S migration along the Σ9 (114)[1-10] symmetrical tilt grain boundary in fcc Ir by PBEsol (remark: the same calculation in r2SCAN missed its lab check) -> energy barrier for migration along [1-10] of the pair formed by S on an Ir site and an Ir vacancy 1.31 eV, energy barrier for migration along [22-1] of the pair formed by S on an Ir site and an Ir vacancy 2.79 eV, barrier to sulfur migration by an interstitial or interstitialcy mechanism along [1-10] 0.86 eV, barrier to sulfur migration by an interstitial or interstitialcy mechanism along [22-1] 3.58 eV